Calculated properties

crystal	space group	theory	result
KMgB₃O₆	C222₁, No. 20	HSE06 hybrid DFT	calculated minimum direct band gap 6.15 eV
(001)-oriented Pd₅Pb₃ surface	Pmmn, No. 59	r2SCAN meta-GGA	workfunction 4.2 eV